compound	space group	case	functional	result
AsSe2	C2/m	sheet, 1 layer	rVV10	electron affinity 4.4 eV
tetragonal InTe	I4/mcm	V substituting for In (4-fold site), 1 in 16	DFT (PBEsol)	calculated gap between filled and empty levels 0.000 eV